First-principles data

Ca2CuRh3O8 (Cm), for T = 300 K by r²SCAN => lattice thermal conductivity within one 100 nm grain (a) 6.0 W/(m K), lattice thermal conductivity within one 100 nm grain (b) 7.1 W/(m K), lattice thermal conductivity within one 100 nm grain (c) 4.9 W/(m K)